Q: What does HSE06 ΔSCF on r2SCAN+rVV10 geometries give for a C atom (bonded to 3 H and N, and to Hf of the surface) of intact adsorbed ZrCp(NMe2)3 on clean monoclinic HfO2(-111) slab (adsorption density 0.76 nm⁻²) (remark: not checked against measurements)?
A: The C 1s core-level shift (CLS) referenced to C with 3 H and one N as bonded neighbors in an isolated ZrCp(NMe2)3 molecule is 0.20 eV.

Task: estimate the HSE06 ΔSCF on r2SCAN+rVV10 geometries result for an O atom (in C5H7CuO2; bonded to C and Cu; one of 2 alike) of the adsorbed product of the step O-H* + Cu(acac)2 → O-Cu(acac)* + Hacac on α-cristobalite SiO2(101) surface with 4.9 single silanol groups per nm² (adsorption density 0.61 nm⁻²) (remark: its lab check passed, but had no case like this; the product may have lower forms).
Answer: EB(O 1s) (adsorbate-free surface E_vac = 0, calibrated to one experimental line) 537.93 eV and O 1s BE shift from the substrate signal -0.02 eV

Q: What does rev-vdW-DF2//r2SCAN+rVV10 give for the reaction 1/2 Br2(g) → Br(surface) on initially bare Si(111), with adatoms and rest atoms (2×2), after adsorbing 1.3 Br per nm² (1.53 nm² cell) (remark: r2SCAN+rVV10 missed its lab check on metals)?
A: The average ΔE of reaction over the coverage range from zero to the present coverage is -2.18 eV.

Q: What does r2SCAN+rVV10 give for SrTiO3 (perovskite, 8 f.u.) with Na-for-Sr substitution (×2) and O vacancy (×1) (lowest-energy configuration found, zero stress, space group P1, pseudocubic axes with a ≤ b ≤ c) (remark: not checked against measurements; its symmetry isn't settled)?
A: The cell parameter a is 3.873 angstrom, the cell length b is 3.874 angstrom, the c lattice parameter is 3.902 angstrom, the formula unit volume Vfu is 58.54 Å3, the average bond angle at anions shared by neighboring octahedra is 171.1 degrees and the maximum absolute deviation of the lattice angles α, β, γ from 90° is 0.1 degrees.

Task: estimate the r2SCAN molecular dynamics result for the recoil ejection of ZrF from the surface of fluorinated (001) surface of monoclinic ZrO2 with 7.5 bridging F per nm² (ZrF (bridging ligands included) given a 12.28 eV kick normal to and out of the surface, 4 Zr-O, 1 Zr-F and 1 F-Zr bonds to the surface, Zr lying 1.14 Å below the top atom, 1.07 nm² lateral cell, 0 K, one MD run, desorbing fragment = kicked atoms with retained ligands, minus any that broke loose) (remark: may be off, as the trajectory didn't conserve energy well).
Answer: M_frag (atomic spheres) at 13.1 fs 0.00 μB, M_frag (atomic spheres) at 24.33 fs 0.00 μB, M_frag (atomic spheres) at 39.8 fs 0.00 μB, M_frag (atomic spheres) at 56.89 fs 0.00 μB, M_frag (atomic spheres) at 79.88 fs 0.00 μB and M_frag (atomic spheres) at 111.5 fs 0.00 μB

Task: estimate the rev-vdW-DF2 result for the band of the symmetric Si-N stretch of NH bonded to two Si (mixed with the symmetric Si-O stretch of O bonded to C and Si; one mode per cell) at the reacting site after the step N-H* + SiPh(OMe)3 → N-SiPh(OMe)2* + MeOH on (0001) face of beta-Si3N4 carrying 6.0 NH2 sites and 6.0 NH sites per nm² (lateral cell size 1.5 nm²) (remark: such values missed their lab check in r2SCAN+rVV10; the product may have lower forms).
Answer: harmonic frequency ω 772 1/cm

Task: estimate the PBEsol at r2SCAN's lattice result for a nearest-neighbor In_Sn–N_O pair in α-stannous oxide (charge -1, Cs symmetry, local vibrational mode: the 2nd highest of 2, mainly a stretch of Sn-N) (remark: its lab check passed, but had no case like this; may lie within the host's longitudinal optical band).
Answer: harmonic frequency ω 540 1/cm

Q: What does r2SCAN ΔSCF give for a Ga atom (with a share of the trapped electrons; neighbours O at 1.80, 1.92 and 2.10 Å; nearest metal Ga at 2.45 Å; 1.82 Å from the defect) at an O vacancy holding one H (charge -1; as H on metal; the missing O was bonded to 1 In and 2 Ga; nearest metals Ga at 1.3 Å, Ga at 1.8 Å, In at 2.4 Å, Ga at 3.1 Å and Ga at 3.6 Å) in a-InGaO (In:Ga = 1:5) (remark: not checked against measurements; a learned potential made the glass; the structure isn't a minimum in HSE06; it may ionize in a larger cell; metals trap two of the electrons, and in HSE06 such forms are almost never as stable as charge +1; without the cell's charged background, about 0.2 eV higher per unit of positive charge)?
A: The Ga 2p XPS binding energy shift vs. the mean over Ga atoms in the defect-free film is -1.51 eV.

Q: What does RPBE give for CO adsorbed on the clean ZrN(100) surface (non-dissociative adsorption, θ = 0.73 nm⁻²) (remark: the program warned about an electronic state)?
A: The shortest bond length between an C atom of the adsorbate and an Zr atom of the surface is 2.31 angstrom.

Q: What does r²SCAN give for an O atom (bonded to 2 In and 2 Zn; 2.71 Å from the defect) at an O vacancy holding two H (charge 0; as two H on metals; the missing O was bonded to 4 In; nearest metals In at 1.9 Å, In at 2.1 Å, In at 2.4 Å, In at 2.6 Å and In at 3.4 Å) in a-InZnO (In:Zn = 2:1) (remark: not checked against measurements; a learned potential made the glass; with the core hole its sign may differ)?
A: The initial-state chemical shift of the O 1s binding energy from its mean in the defect-free film is -0.56 eV and the initial-state O 1s core-level binding energy shift relative to the same atom in the defect-free structure is 0.26 eV.

Task: estimate the RPBE//rev-vdW-DF2 result for atomic Cu adsorbed on Al/Cu-terminated η2-CuAl(001) (axes b < c < a) (remark: the same calculation in rev-vdW-DF2 missed its lab check).
Answer: ΔEf (reference: Cu(s)) 0.47 eV

Q: What does r²SCAN give for Cl_O in sapphire (aluminium oxide) (overall spin moment 1 μB when the defect charge is 0, 0 μB when it is -1) (remark: one charge is never the lowest (negative U); this method missed its lab check)?
A: The acceptor ionization energy (0/-) is 6.61 eV and the trap depth Ec − Et (0/-) is 0.54 eV.

Task: estimate the GGA-PBEsol result for randomly placed Zr atoms on Al sites in ruthenium aluminide (RuAl) [Pm-3m] (c = 11.8/100 per lattice site, or 24% relative to Al sites only).
Answer: minimum interatomic distance r_min for Zr-Zr pairs 3.07 angstrom, minimum interatomic distance r_min for Zr-Al pairs 2.92 angstrom, minimum interatomic distance r_min for Zr-Ru pairs 2.58 angstrom, minimum interatomic distance r_min for Al-Al pairs 2.91 angstrom, minimum interatomic distance r_min for Al-Ru pairs 2.53 angstrom and minimum interatomic distance r_min for Ru-Ru pairs 2.81 angstrom

Task: estimate the ωB97X-D3(BJ) result for the product complex of the gas-phase ligand exchange Sb(N(CH3)2)3 + AlH3 → SbH(N(CH3)2)2 + AlH2(N(CH3)2) (singlet).
Answer: r_Al–N (bond formed during the reaction) 1.87 angstrom and bond order (Mayer) of the Al–N bond formed on going from reactants to products 0.79

Task: estimate the HSE06 on r2SCAN geometries result for an In atom (bonded to 6 O; 3.17 Å from the defect) at interstitial H (charge +1; as a hydroxyl; nearest metals Ga at 2.4 Å, In at 2.6 Å, In at 2.7 Å, In at 2.9 Å and In at 3.1 Å) in a-InGaO (In:Ga = 3:1) (remark: such values missed their lab check, which had only other elements; a learned potential made the glass).
Answer: ¹¹⁵In quadrupole coupling C_Q (eQV_zz/h) 155 MHz

Task: estimate the GGA-PBEsol result for Ti on Ni's site next to a vacancy of Ni in Ni [Fm-3m] (in the lowest form on its migration path) (remark: the same calculation in RPBE missed its lab check).
Answer: V_rel -0.5 Å3

Task: estimate the transition-state theory on r2SCAN+rVV10 result for one Ar atom in amorphous Y2O3 (at one cell's bottleneck, centred 1.71 Å from the nearest atom of the undisturbed glass, closest contact Ar to O 2.61 Å) (remark: not checked against measurements; a learned potential made the glass; bonds of the glass change; a lower path may be missing; uncertain by an order of magnitude or more; a real film may be far more permeable).
Answer: log₁₀[P/(mol m⁻¹ s⁻¹ Pa⁻¹)] (that cell, dilute gas, 25 °C) -84.0, log₁₀[P/(mol m⁻¹ s⁻¹ Pa⁻¹)] (that cell, dilute gas, 200 °C) -58.2 and log₁₀[P/(mol m⁻¹ s⁻¹ Pa⁻¹)] (that cell, dilute gas, 400 °C) -45.2

Task: estimate the r2SCAN on HSE06 geometries result for Pt_Hf in ordered Hf0.5Zr0.5O2 [Pc] (polar orthorhombic phase, Hf and Zr in alternate (001) planes, charge -3, spin 1/2, about C1 symmetry, nucleus: O with 2 Zr at 2.08 to 2.13 Å and 1 Hf at 2.14 Å, 2.71 Å from the atom with the most spin) (remark: this charge is never the stable one).
Answer: ¹⁷O quadrupolar coupling constant CQ -1.35 MHz and atomic spin population (Voronoi partitioning) 0.012 electrons

Q: What does PBEsol on r2SCAN geometries give for one impact of a neutral 35 eV Ar atom on unterminated amorphous InGaZnO4 (polar angle 0°, aim offset 0.1 Å from the middle of the largest open gap between the top atoms, incoming line 1.13 Å from O (1.8 Å below top) and 1.83 Å from Zn (2.4 Å below top), 0 K substrate) (remark: not checked against measurements; one trajectory, not a mean; a learned potential made the glass)?
A: The net energy change of the relaxed slab plus any departed species at rest, relative to the pristine slab and the free projectile is 2.85 eV.

Q: What does r2SCAN on r2SCAN+rVV10 geometries give for the reaction Si-O + H2S → Si-SH + H-O of one molecule with one Si-O bond in porous organosilicate glass (SiCOH) with two methyl groups to three Si (modelled as Si27C18O45H54) (lowest found in a search over such bonds) (remark: barely checked against measurements; the glass is a bond-switching model; probably about 0.2 eV too low, to judge by coupled cluster on molecules)?
A: The TS energy (relative to the isolated molecule and bare glass) is 1.68 eV.